Calculated properties

triply O-backbonded Ge dangling bond near the interface of nitrogen-incorporated GeO2 on Ge(001), 5.1 Å into the amorphous GeO2 from interface 1, total charge 0, reaction: Ge• + H2O → Ge-OH + H
functional: HSE
remark: one path at one site in one model; the released atom ends up bonded, not free; an end point may not be fully relaxed; more than one step, with one saddle converged; the path dips below its end; not checked against measurements
reverse barrier: 1.55 eV

amorphous SiO2 with 4.1 F per nm², etch step (*O)SiF3 + HF(g) + NH3(g) → *OH + NH3(g) + SiF4(g) (HF breaking the last Si-O back bond, with NH3 as the proton's relay; once the site has reacted with 2 HF), at the Si that starts bonded to F at 1.56, F at 1.57, F at 1.57 and O at 1.60 Å, whose 1.60 Å bond breaks, 1.45 nm² cell
functional: HSE06-D3(BJ)//r2SCAN+rVV10 with a CCSD(T) cluster correction
remark: r2SCAN+rVV10 missed its lab check on barriers; a barrierless path may exist; a higher saddle may lie on the way; one patch of a glass that a learned potential made; one site of one small amorphous model; the saddle covers only a later part of the step; the saddle covers only part of the step; the surface is metastable, as it has a lower form
reverse barrier (from the adsorbed products): 0.15 eV

an O dangling bond (backed by two Al) near the interface of amorphous Al2O3 on monolayer MoS2, 1.2 Å into the amorphous Al2O3 from interface 1, total charge 0, reaction: O-H → bare O + H on a nearby anion
functional: HSE06+D3(BJ)
remark: one path at one site in one model; the end is hardly a minimum; not checked against measurements
reverse barrier: 0.03 eV
reaction energy (final less initial state): 0.10 eV

H/Si0.5Ge0.5(100)-(2×1) at a coverage of one H on each dimer atom, etch step (*Si)SiH3 + *Ge-H → *Si-*Ge + SiH4(g) (SiH4 leaving, with a neighbour's H; once the site has reacted with 2 H2), at the Si initially coordinated to three H (1.48, 1.49, 1.49 Å) and one Si (2.35 Å), cleavage of its 2.35 Å bond, 1.22 nm² surface cell
functional: RPBE//r2SCAN+rVV10
remark: r2SCAN+rVV10 missed its lab check on barriers; a lower path may exist; may include the relief of strain in an etched pit; one random arrangement of the alloy
reverse barrier (from the adsorbed products): 0.30 eV